Q: What does PBEsol+DMFT give for tungsten at the tantalum position (15-fold site) in Ta4Cr3 [Cmmm] (1 in 16)?
A: The largest lasting moment of a d shell in the paramagnet is 0.210 μB and the largest instantaneous moment of a d shell is 1.988 μB.

Q: What does vdW-DF-cx give for neutral interstitial lithium in TlFeF6 [R-3] (32-atom cell)?
A: The net spin moment of the cell is 19 μB and the largest spin moment on one atom is 4.051 μB.

Task: estimate the r2SCAN+SOC result for SrIr4Ga2Ge4 [I-42m].
Answer: density of states within about 0.4 eV of the Fermi level 0.203 states/eV per atom

Task: estimate the HSE06 result for Sc4ZrNi5 [P4/mmm] (remark: doubtful: it includes the strain energy of another functional's geometry).
Answer: formation energy -0.46 eV per atom

Task: estimate the PBEsol result for Hf substituting for Sc (next to 2 As, 3 P and 1 Sb) in Sc6P3As2Sb [P-1] (1 in 18).
Answer: substitution energy 0.31 eV

Task: estimate the r2SCAN result for the (10-10) facet of MgScGa [P-62m] (12.0 Å film).
Answer: surface energy 1.47 J/m²

Task: estimate the LDA result for a neutral S-on-Pt antisite in HfTiPtS6 [P3m1] (36-atom cell, from the pure elements) (remark: doubtful: it includes the strain energy of another functional's geometry).
Answer: formation energy 2.18 eV

Q: What does MEAM (force field) give for Co8Cu [I4/mmm]?
A: The lowest optical phonon at the zone centre (negative if imaginary) is 166.4 cm⁻¹.

Q: What does HSE06 give for Cs2InCrI5Cl [I4mm] (remark: not the ground state)?
A: The density is 4.348 g/cm³, the mean distance to the nearest neighbour is 2.983 Å, the lattice constant a is 8.572 Å, the lattice constant c is 11.46 Å, the mean distance from Cl to its nearest neighbour is 2.352 Å and the mean distance from I to its nearest neighbour is 2.767 Å.

Task: estimate the PBEsol+SOC result for antimony at the beryllium position in wurtzite BeO [P6_3mc] (1 in 24).
Answer: net spin moment of the cell 0.978 μB, largest spin moment on one atom 0.277 μB and largest orbital moment on one atom, in size 0.235 μB

Q: What does r2SCAN give for the (311) surface of Cu3Ge [Pm-3m] (4.4 Å film)?
A: The mean distance to the nearest neighbour is 2.433 Å, the distance between the film's outermost nuclei is 3.225 Å and the shortest distance between two atoms is 2.410 Å.

Q: What does PBEsol give for the (001) facet of clinopyroxene SrCoGe2O6 (10.5 Å film) (remark: doubtful: the result may have an error that comes from the set-up or the analysis)?
A: The largest spin moment on one atom is 2.518 μB.